optB86b-vdW gives BaAc2Bi2S in P-3m1 a ΔEf of -1.4 eV/atom.